| formula | space group | case | functional | remark | ²⁹Si A-tensor principal component of least magnitude [MHz] | intermediate-magnitude principal value of the ²⁹Si hyperfine tensor [MHz] | largest-magnitude principal value of the ²⁹Si hyperfine tensor [MHz] |
|---|---|---|---|---|---|---|---|
| 4H-SiC | P63mc | vacancy of C next to interstitial H, 4H polytype, charge 0, spin 1/2, on the quasi-cubic site of C, about Cs symmetry, nucleus: Si with 1 H at 1.56 Å and 3 C at 1.86 to 1.88 Å, 3.26 Å from the atom with the most spin | DFT-HSE06 | the isotropic part lacks core polarization | -135 | -136 | -203 |
| β-Si3N4 | P63/m | vacancy of N, charge 0, spin 1/2, on the N site with 3 Si at a mean 1.73 Å, about Cs symmetry, nucleus: Si with 3 N at 1.73 to 1.74 Å, with the most spin | DFT-HSE06 | the isotropic part lacks core polarization | -746 | -747 | -895 |
| disilicon dinitride oxide (Si2N2O) | Cmc21 | Cu incorporated on the Si sublattice, charge 0, spin 3/2, about C1 symmetry, nucleus: Si with 1 O at 1.62 Å and 3 N at 1.71 to 1.73 Å, 3.16 Å from the atom with the most spin | DFT-HSE06 | the isotropic part lacks core polarization | 6.23 | 7.13 | 7.40 |
| elemental silicon (Si) | - | C interstitial complexed with a substitutional Sb impurity, charge 0, spin 1/2, about Cs symmetry, nucleus: Si with 4 Si at 2.34 to 2.36 Å, 5.69 Å from the atom with the most spin, mean of 2 alike | DFT-HSE06 | the isotropic part lacks core polarization | -12.3 | -12.7 | -15.5 |
| alpha-quartz silicon(IV) oxide | P3221 | interstitial O complexed with As incorporated on the Si sublattice, charge 0, spin 1/2, about C1 symmetry, nucleus: Si with 4 O at 1.61 Å, 3.25 Å from the atom with the most spin | DFT-HSE06 | the isotropic part lacks core polarization | 0.58 | 0.60 | -0.65 |
| zincblende Si0.5Ge0.5 | F-43m | interstitial Ge, an ordered alloy, charge +1, spin 1/2, about Cs symmetry, nucleus: Si with 2 Si at 2.44 Å and 4 Ge at 2.47 to 2.62 Å, part of the defect and with the most spin | DFT-HSE06 | this charge is never the stable one; the isotropic part lacks core polarization | -72.5 | -72.7 | -184 |